Simulation summary

Task: estimate the RPA@PBEsol//r2SCAN+rVV10 result for acetylacetone (enol) adsorbed on hydroxylated monoclinic HfO2(-111), with 2.3 terminal OH and 2.3 bridging OH per nm² (coverage 0.76 per nm², intact) (remark: not checked against measurements; at best metastable, as a reacted form is lower in r2SCAN+rVV10; a bond of the surface opens).
Answer: adsorption energy, defined as E(adsorbate/surface) − E(surface) − E(free adsorbate) -1.39 eV

Task: estimate the r2SCAN+rVV10//rev-vdW-DF2 result for a HBr adsorbate on γ-phase TiAl(110) with Al termination (remark: the same calculation in rev-vdW-DF2 missed its lab check; the slab's lower magnetic state isn't used).
Answer: energy of adsorption (negative = exothermic) -0.28 eV

Q: What does r2SCAN+rVV10 give for atomic Cl adsorbed on bare β-Mo2N(001) (coverage 0.69 per nm²) (remark: this method missed its lab check; the surface is metastable, as it has a lower form; a bond of the surface opens)?
A: The adsorption energy, defined as E(adsorbate/surface) − E(surface) − E(free adsorbate) is -4.44 eV and the binding energy relative to ½ Cl2 (negative = more stable than ½ Cl2) is -3.13 eV.

Task: estimate the RPBE//rev-vdW-DF2 result for Zn(N(CH3)2)(C2H5) adsorbed on W(110) (remark: the same calculation in rev-vdW-DF2 missed its lab check; some starts fell apart, so it may be short-lived).
Answer: energy of adsorption (negative = exothermic) -1.41 eV and reaction energy to form it from solid zinc and gaseous CH4, NH3 and H2 3.36 eV

Q: What does r2SCAN+rVV10 give for Al(NMe2)3 adsorbed on bare Rh(111) (coverage 1.01 per nm², intact) (remark: this method missed its lab check; counts from the monomer, though the vapour can be largely dimers)?
A: The adsorption energy, defined as E(adsorbate/surface) − E(surface) − E(free adsorbate) is -3.85 eV.

Task: estimate the r2SCAN+rVV10 result for Cr(CO)6 adsorbate on non-crystalline SiO2 with an areal density of 4.1 OH groups per nm² (coverage 0.69 per nm², intact) (remark: this method missed its lab check; one small patch, and a learned potential made the glass; the surface is metastable, as it has a lower form).
Answer: adsorption energy, defined as E(adsorbate/surface) − E(surface) − E(free adsorbate) -0.74 eV

Q: What does HSE06-D3//r2SCAN+rVV10 give for AlCl3 adsorbed on Si0.5Ge0.5(100) with OH on the Si and H on the Ge of each dimer, on alternate sides of the row (coverage 0.82 per nm², intact) (remark: not checked against measurements; one random arrangement of the alloy; counts from the monomer, though the vapour can be largely dimers)?
A: The adsorption energy, defined as E(adsorbate/surface) − E(surface) − E(free adsorbate) is -1.99 eV.

Task: estimate the optB88-vdW//rev-vdW-DF2 result for MoCp(CO)2(NO) adsorbed on Mo(110) precovered with 9.1 NH per nm² (1.75 nm² cell) (remark: the same calculation in rev-vdW-DF2 missed its lab check on clean surfaces).
Answer: energy of adsorption (negative = exothermic) -5.00 eV

Task: estimate the optB88-vdW//rev-vdW-DF2 result for the O2 adsorbate on the Al/Sc-terminated Al3Sc(111) facet (remark: the same calculation in rev-vdW-DF2 missed its lab check; some starts fell apart, so it may be short-lived).
Answer: energy of adsorption (negative = exothermic) -3.84 eV and reaction energy of formation from gaseous H2O and gaseous H2 0.93 eV

Q: What does r2SCAN+rVV10//rev-vdW-DF2 give for Al(CH3CH(CH2)CH3)3/Al3Ti(110) (Al-terminated) (remark: the same calculation in rev-vdW-DF2 missed its lab check)?
A: The energy of adsorption (negative = exothermic) is -1.15 eV and the reaction energy of formation from solid aluminum, gaseous CH4 and gaseous H2 is 7.62 eV.

Task: estimate the RPBE-D3//r2SCAN+rVV10 result for MeOH adsorbed on bare monoclinic ZrO2(-111) (coverage 0.75 per nm², intact).
Answer: adsorption energy, defined as E(adsorbate/surface) − E(surface) − E(free adsorbate) -1.11 eV

Task: estimate the HSE06-D3//r2SCAN+rVV10 result for W(CO)6 adsorbed on Si(111), with one H on each top Si atom (coverage 0.87 per nm², intact) (remark: not checked against measurements).
Answer: adsorption energy, defined as E(adsorbate/surface) − E(surface) − E(free adsorbate) -0.43 eV